With DFT (r2SCAN), we obtain for trechmannite AgAsS2 a B0 of 32 GPa. Calculations on TlAgW2O8 (P2/c, #13) with hybrid DFT (HSE06) yield a theoretical direct band gap of 3.06 eV and a volumetric mass density of 8.50 g/cm3. With DFT (r2SCAN), we obtain for BaGd4Si3O13 (P63) (remark: the magnetic order is undecided) a magnetic moment of 0.00 μ_B/atom. With hybrid DFT (HSE06), we obtain for K4BaTeBr4 (I4/m, #87) a volume per atom of 39.2 Å³/atom. With RPBE, we obtain for the (100) face of Ru3AlGe2 (Cmmm, #65) a DFT-RPBE adsorption energy E_ads of H of -0.12 eV, a DFT-RPBE adsorption energy E_ads of S of -0.59 eV and a ΔE_H* − ΔE_S* (RPBE) of 0.47 eV. Calculations on HfWNi6 (P63/mmc) with DFT (r2SCAN) yield a formation enthalpy of -0.19 eV per atom. Calculations on the (001) face of NaLiMg2Zn2Al2Te8 (P-4, #81) with DFT (r2SCAN) yield an E_surf of 0.43 J m-2. With r2SCAN+U, we obtain for Cs4Mo4(NSO3)(SO4)7 (P1) a B0 of 27 GPa. Calculations on the (110) surface of pyrochlore Y2Ti2O7 (Fd-3m) with DFT (r2SCAN) yield an IP of 6.07 eV. With optB86b-vdW, we obtain for Rb2Li4O3 (I4/mmm, #139) a volumetric mass density of 3.50 g/cm3 and an energy above the lowest-energy combination of other phases of 31 meV/atom. With DFT (r2SCAN), we obtain for LuTiO3 (R-3) a formation enthalpy of -3.42 eV per atom. Calculations on interstitial H in Ta3B2 (P4/mbm) with DFT (r2SCAN) yield a H binding energy (one added atom) of -0.13 eV, a ΔV_rel(H_i) of 2.5 Å^3 and a ΔM_tot of the cell on adding one H atom of 0.00 μ_B.